Calculated properties

crystal & space group & case & method & remark & result \\
\hline
LiLa5Si4 & Amm2 & - & PBEsol & - & density of states within about 0.4 eV of the Fermi energy 0.814 states/eV per atom \\
Sr₃LaSi₈ & R32, No. 155 & Si-site Ga (Ga_{Si}) (site 1 of 2), 1 out of 16 & PBE & - & density of states within about 0.4 eV of the Fermi energy 0.309 states/eV per atom \\
In3AlN4 & Pmmm & - & PBEsol & - & E_form -0.29 eV/atom \\
WMo₂S₃Se₃ & Cm, No. 8 & free-standing 2D crystal, 2 layers thick & PBE+D3(BJ) & doubtful & conduction band minimum below the vacuum level 3.74 eV \\
Hf3ZrO8 & P-4m2 & neutral Zr-on-Hf antisite (site 1 of 2), 48-atom cell & PBEsol & - & mean outward NN displacement Δr around the defect 0.018 Å; maximum host-atom displacement 0.019 Å \\
MgScGaO₄ & R3m, No. 160 & Mg-site In (In_{Mg}), 1 out of 4 & r2SCAN & - & a-axis lattice constant 3.322 Å; lattice constant c 25.69 Å; average distance from the impurity site to the 4 nearest atoms 2.083 Å; volume change per atom 3.654 % \\
MgTiO₃ & - & O-site N (N_{O}) in a sheet, 1 out of 18 & PBEsol & doubtful & conduction band minimum below the vacuum level 3.81 eV \\
InGa₂AlP₄ (010) surface & Cm, No. 8 & 9.9 Å thick layer & PBE+D3(BJ) & - & theoretical bandgap 1.12 eV \\
WMoS4 & R3m & neutral W vacancy, 24-atom cell & LDA & doubtful & net spin magnetization integrated over the cell 0.000 Bohr magnetons \\
Hf2Zr3S10 & - & As substituting for S (site 1 of 5) in a sheet, 10% As & r2SCAN+D3(BJ) & - & workfunction 6.35 eV \\
Sn₂GeSi₃N₈ & C2, No. 5 & Si-site Al (Al_{Si}) (site 1 of 2), 1 out of 6 & PW91 & doubtful: it includes the strain energy of another functional's geometry & energy of substitution 0.72 eV \\
GaSe & - & Si substituting for Ga in a sheet, under +2% of biaxial strain in its plane, 1 in 18 & HSE06 & doubtful & net spin magnetization integrated over the cell 1 Bohr magnetons \\